{"formula": "Co1 Sn1 V6", "sg": "No. 200", "xc": "r2SCAN meta-GGA", "absolute value of eQV_zz/h at the cobalt nucleus [MHz]": 12.5, "highest-frequency Co NQR line [MHz]": 2.65, "tin electric field gradient (Vzz) [×10²¹ V/m²]": -0.61, "tin electric field gradient (EFG) asymmetry parameter": 0.85}
{"formula": "As2 Ti1 Zr1", "sg": "No. 186", "xc": "r2SCAN meta-GGA", "absolute value of eQV_zz/h at the titanium nucleus [MHz]": 11.7, "highest-frequency Ti NQR line [MHz]": 2.51}